{"formula": "the reaction Rh(EtCp)(chd)* + O* → Rh(cyclo[C(CHCH3)CHCHCHCH])(chd)* + OH* on Rh(211)", "case": "chd: 1,3-cyclohexadiene", "xc": "rev-vdW-DF2", "r(C···H) of the scissile bond in the transition structure [Å]": 1.47, "r(H···O) of the newly forming bond in the transition structure [Å]": 1.12, "magnitude of the imaginary frequency at the transition state in the rigid-slab approximation [1/cm]": 857, "transition-state net Bader charge of the adsorbate [e]": -0.37, "E_ZPE(TS) − E_ZPE(IS) [eV]": -0.02}
{"formula": "Ga2O3 (amorphous)", "case": "O atom (bonded to 3 Ga at 1.84 to 2.06 Å), quenched sample no. 3, free of defects", "xc": "HSE06 on r2SCAN geometries", "remark": "such values missed their lab check; a learned potential made the glass", "nuclear quadrupole coupling constant C_Q of ¹⁷O [MHz]": 6.01}
{"formula": "(N2)_i in amorphous In–Ga–Zn–O (In:Ga:Zn = 2:1:1)", "case": "at a void-edge site hosting molecular N2 at q = 0, one N coordinated to Zn at 2.40 Å, the other not metal-coordinated, E_F = E_C, N2 gas reference", "xc": "r2SCAN meta-GGA", "remark": "a learned potential made the glass; not checked against measurements; without dispersion; one site in one model", "charged-state formation energy (q = 0) [eV]": 1.24}
{"formula": "near-interface N dangling bond back-bonded to three Ga atoms in Al2SiO5/GaN(0001)", "case": "1.1 Å into the GaN from interface 2, the N face, (000-1), of GaN against Al2SiO5, total charge 0, reaction: among the atoms of N• + H2, a step that breaks N-H and forms N-H", "xc": "r2SCAN+rVV10", "remark": "one path at one site in one model; a more direct path may be much lower; not checked against measurements", "E_a,fwd [eV]": 0.64, "reverse energy barrier [eV]": 0.64}
{"formula": "isolated slab with 8 metal-atom layers built from bulk P42/nmc HfO2 in the (110) orientation", "case": "indices for (a, b, c) = (3.6, 3.6, 5.2) Å, 2 H2O(ads) per 26 Å² on each side", "xc": "r2SCAN+rVV10", "remark": "not checked against measurements", "ΔE_bulk of the parent phase relative to the m-phase (P21/c) [meV per cation]": 127.8}
{"formula": "Si", "case": "B(Si)-Au(Si) associate, charge 0, spin 1, about C1 symmetry, nucleus: Si with 4 Si at 2.35 to 2.36 Å, 6.82 Å from the atom with the most spin", "xc": "HSE06 hybrid DFT", "remark": "the ground state is unsure; the isotropic part lacks core polarization", "²⁹Si Fermi contact term [MHz]": -11.1, "anisotropic ²⁹Si hyperfine constant b (A∥ = a + 2b) [MHz]": -2.33}
{"formula": "β-N4Si3", "case": "O(N)-C(Si) associate, charge -2, C1 symmetry, local vibrational mode: the 2nd highest of 2 found about its light atoms, in a phonon gap", "xc": "r2SCAN meta-GGA", "remark": "its lab check passed, but had no case like this; may lie within the host's longitudinal optical band", "harmonic vibrational wavenumber [1/cm]": 761, "harmonic wavenumber ν̃ with the defect's carbon-12 atom replaced by carbon-13 [1/cm]": 754}
{"formula": "Ga-Zn-O in the amorphous phase (Ga:Zn at. ratio 1:2)", "case": "Zn atom (bonded to 4 O at 1.92 to 2.10 Å), quenched sample no. 2, free of defects", "xc": "r2SCAN with semicore states", "remark": "such values missed their lab check; a learned potential made the glass", "zinc-67 quadrupolar coupling C_Q [MHz]": 18.3}
{"formula": "diamond-cubic Ge", "sg": "Fd-3m", "case": "interstitial Zn, net spin 0 μB at charge +2 and 1 μB at charge +1", "xc": "HSE06 hybrid DFT", "remark": "such barriers missed their lab check, and real ones can be far lower", "classical activation energy for hole capture at charge +1, from the CC diagram [eV]": 0.08, "hole capture barrier from Marcus theory (initial charge state +1) [eV]": 0.09}
{"formula": "Ga-Zn-O in the amorphous phase (Ga:Zn at. ratio 1:1)", "case": "O vacancy (charge +1; the missing O was bonded to 1 Ga and 2 Zn; nearest metals Ga at 1.7 Å, Zn at 2.0 Å, Zn at 2.1 Å, Zn at 2.9 Å and Zn at 3.8 Å)", "xc": "HSE06 on r2SCAN geometries", "remark": "not checked against measurements; a learned potential made the glass; this form is never the stable one in HSE06", "standard deviation of the full EPR spectrum due to In, Ga and H hyperfine splittings [mT]": 92.9, "RMS field spread σ_B of the whole In, Ga and H EPR hyperfine pattern about its center of gravity (largest single-nucleus contribution excluded) [mT]": 2.0, "unpaired-spin participation ratio relative to the cell size (about 160 atoms)": 0.030}
{"formula": "OH* dissociation to H* and O* on the W(110) surface", "xc": "r2SCAN+rVV10//rev-vdW-DF2", "remark": "the same calculation in rev-vdW-DF2 missed its lab check", "forward barrier E_a,fwd, referenced to the adsorbed reactant [eV]": 0.55}
{"formula": "orthorhombic perovskite NdO3Sc", "xc": "DFT (PBEsol)", "total (electronic + ionic) dielectric constant (at 0 K)": 25.2}
{"formula": "amorphous InGaZnO4 (quenching rate = 3 K/ps) with one O atom replaced by F", "case": "charge -1, as a fluoride ion, with two electrons trapped near it, with F bonded to Ga at 1.97 Å, In at 2.18 Å", "xc": "r2SCAN meta-GGA", "remark": "a learned potential made the glass; the ion has left its site, so it's more like an interstitial near a neutral vacancy", "highest defect-mode frequency in the harmonic, fixed-host approximation [1/cm]": 399, "Bader effective charge of that F [e]": -0.80}
{"formula": "W + Pt system (two neutral atoms in free space)", "case": "lowest state found, impact parameter b = 0, vs. E_cm", "xc": "scalar-relativistic r2SCAN", "remark": "not checked against measurements", "distance of closest approach at 300 eV [Å]": 0.998, "distance of closest approach at 1000 eV [Å]": 0.769, "distance of closest approach at 3000 eV [Å]": 0.584}
{"formula": "3C-SiC", "sg": "No. 216", "case": "substitutional Mn on the C site", "xc": "r2SCAN with HSE06 band edges", "remark": "this method missed its lab check on levels", "ZPL for capture of a valence-band hole (initial charge state +1) [eV]": 1.42, "E_rel (h⁺ capture at q = +1) [eV]": 0.66, "⟨ħω⟩ (h⁺ capture, initial q = +1) [meV]": 51, "lower limit of the Huang-Rhys parameter for hole capture at q = +1": 13.0, "classical barrier for nonradiative hole capture in charge state +1 [eV]": 0.22, "FWHM at 300 K of the luminescence from hole capture by a centre of charge +1 [eV]": 0.50}
{"formula": "Bi2Pb2Te5", "sg": "P-3m1", "case": "after r2SCAN structural relaxation", "xc": "LAK", "remark": "without dispersion, so weakly bound layers or chains may lie too far apart; its Fermi surface is small, so slight doping could change this greatly; it has a gap, or nearly one, in some functional, so may be no metal", "average Fermi velocity [×10⁵ m/s]": 4.03}
{"formula": "ionizing collision of an electron with a free BCl3(AsH3) molecule producing BCl2(AsH3) + Cl⁺ + 2e", "xc": "r2SCAN-D4//ωB97X-D3(BJ)", "remark": "not checked against measurements", "thermochemical onset at 0 K [eV]": 17.45}
{"formula": "gas-phase reaction AsH2(SMe) → AsH + MeSH", "xc": "PBE0-D3(BJ)", "remark": "not checked against measurements; the saddle lies below the separated products; the products need a change of spin", "one-step activation enthalpy at 298 K [kJ mol⁻¹]": 175.1, "entropy of activation at 298 K and 1 bar (one step) [J/(mol K)]": 10}
{"formula": "a 5-atom Pt cluster on Ru(0001), with a quarter layer of O in hcp hollows (2×2)", "case": "unreacted with the surface", "xc": "DFT (PBEsol)", "remark": "the same calculation in r2SCAN+rVV10 missed its lab check; a larger cell may hold a lower, longer shape; rests on an intact structure that is metastable against reacting with the surface", "energy of the heaped or upright form less the flat-lying form [eV]": 0.48}
{"formula": "P42/nmc-phase HfO2 whose cation sites are 3.12% Al and whose anion sites are 1.56% F", "case": "0 GPa, Hf31AlO63F quasirandom supercell, single configuration", "xc": "r2SCAN+rVV10", "remark": "the tetragonal cell is distorted, and is tetragonal only on average; the atoms moved further after the cell was relaxed, which leaves some stress", "effective coordination number around Al": 4.7, "mean bond distance of Al to its bonded neighbours [Å]": 1.831, "effective coordination number around Hf": 6.6, "mean bond distance of Hf to its bonded neighbours [Å]": 2.126, "effective coordination number around O": 3.3, "mean bond distance of O to its bonded neighbours [Å]": 2.115}
{"formula": "pristine GaP(110)", "case": "recoil ejection of P from the surface, P recoil perpendicular to and away from the surface, site 0.01 Å below the outermost atom, 3 P–Ga surface bonds, cell area 1.25 nm², 0 K", "xc": "PBEsol on r2SCAN geometries", "remark": "not checked against measurements", "energy cost of removing a neutral phosphorus atom with all atomic positions fixed [eV]": 6.45}
{"formula": "freestanding (111)-oriented Hf0.5Zr0.5O2 thin film 5 cation layers thick, cut from the ferroelectric orthorhombic Pca2_1 phase", "case": "alternating hafnium and zirconium planes, polar along c, strained +1.5% in both in-plane directions, both faces bare", "xc": "one-shot HSE06 on r2SCAN+rVV10 orbitals and geometries", "remark": "not checked against measurements; includes the effect of the field from its faces' net charge", "surface excess energy per unit area, averaged over both sides and referenced to the equally strained crystal [J/m^2]": 1.328, "total energy referenced to the zero-strain bulk monoclinic phase (space group P21/c) [meV per cation]": 469.8}
{"formula": "gaseous InMe(iBu)", "case": "name: isobutyl(methyl)indium", "xc": "ωB97M-V//ωB97X-D3(BJ)", "r_rms of the extra electron's orbital in the relaxed anion [Å]": 2.3}
{"formula": "bare Mo(110)", "case": "ordered monolayer of the carboxylic acid C11H5F17O2 (R-COOH → RCOO* + ½ H2, R = 1H,1H,2H,2H-perfluorodecyl), 2.86 molecules per nm², 1 per cell", "xc": "rev-vdW-DF2", "remark": "this kind of calculation missed its lab check; a carboxylate has bent over, and binds through its carbon too", "SAM thickness (uncoated surface's top atom to molecules' top atom, H atoms excluded) [Å]": 12.4}
{"formula": "Ca-substituted wurtzite Al0.67Sc0.33N, 6.25% on cation sites, with 2.08% of N sites vacant to compensate", "case": "unstressed, one Al29Sc16Ca3N47 SQS, +P to −P along the lowest unconstrained path located, 48 f.u. switched", "xc": "HSE06 on r2SCAN+rVV10 geometries", "remark": "not checked against measurements", "polarisation switching barrier [meV per formula unit]": 61.3}
{"formula": "amorphous In-Ga-Zn oxide (In:Ga:Zn = 1:2:1)", "case": "O atom (bonded to 2 In and 1 Zn; 2.93 Å from the defect) at an O vacancy holding one H (charge +1; as H on metal; the missing O was bonded to 1 Ga and 3 Zn; nearest metals Zn at 1.7 Å, Zn at 1.9 Å, Zn at 2.1 Å, Ga at 2.7 Å and In at 3.5 Å)", "xc": "r2SCAN meta-GGA", "remark": "such values missed their lab check; a learned potential made the glass", "nuclear quadrupole coupling constant C_Q of ¹⁷O [MHz]": 5.78, "η_Q": 0.24}
{"formula": "Au2Y", "sg": "I4/mmm", "case": "after r2SCAN structural relaxation", "xc": "r2SCAN meta-GGA", "ρλ along the a axis at constant λ [×10⁻¹⁶ Ω m²]": 17.2, "ρ₀λ product along c (constant mean free path approximation) [×10⁻¹⁶ Ω m²]": 13.8, "resistivity times electron mean free path (same λ for all states, from the directional mean of the conductivity) [×10⁻¹⁶ Ω m²]": 15.9}
{"formula": "Cu2O(100) with 5.6 bridging OH/nm² (model of native copper oxide)", "case": "H2O adsorbed on a full inhibitor layer of butylphosphonic acid (bound by BuPO3H2 + OH* → PC4H10O3* + H2O; 5.6 per nm²), in-plane cell area 1.43 nm²", "xc": "transition-state theory on optB88-vdW//r2SCAN+rVV10", "remark": "r2SCAN+rVV10 missed its lab check on layers' densities and losses", "Arrhenius activation energy E_a,des for desorption of the intact molecule, T = 250 °C [eV]": 0.05, "log10[k_des,mol (s⁻¹)] at 150 °C": 12.9, "log10[k_des,mol (s⁻¹)] at 250 °C": 13.0, "log10[k_des,mol (s⁻¹)] at 350 °C": 13.1, "log10[k_des,mol (s⁻¹)] at 450 °C": 13.1}
{"formula": "atomic hydrogen adsorbed as a layer on Si-terminated TaSi2(10-12)", "case": "slab cell with a surface area of 1.53 nm²", "xc": "rev-vdW-DF2", "remark": "the surface itself rearranges; at best metastable in rev-vdW-DF2", "φ (coverage 23.6 nm⁻²) [eV]": 4.62, "adsorbate Bader charge, averaged over the adlayer, at 23.6 adsorbates/nm² [e]": -0.55}
{"formula": "clean (0001)-oriented α-Al2O3 surface", "case": "surface O atom (bonded to 3 Al, and to Hf of the adsorbate; level with the adsorbate-free surface's top heavy atom; one of 3 alike) beside intact adsorbed HfI4, areal coverage of 0.73 per square nanometer", "xc": "PBEsol ΔSCF on r2SCAN+rVV10 geometries", "remark": "its lab check passed, but had no case like this; at best metastable, as a reacted form is lower", "O 1s XPS binding energy referred to the vacuum level of the surface before adsorption and calibrated to a single measured peak [eV]": 536.41, "XPS chemical shift of O 1s from the substrate component [eV]": 0.95}
{"formula": "dissociative attachment process e + WF4Cl2 → F + WF3Cl2⁻ in the gas phase", "xc": "B2GP-PLYP-D3(BJ)//ωB97X-D3(BJ)", "remark": "not checked against measurements", "thermochemical onset at 0 K [eV]": 1.53}
{"formula": "gas-phase dissociation SiMe2(OMe)⁻ → SiMe(OMe) + CH3⁻", "xc": "ωB97M-V//ωB97X-D3(BJ)", "remark": "not checked against measurements", "dissociation energy D_0 [eV]": 3.05}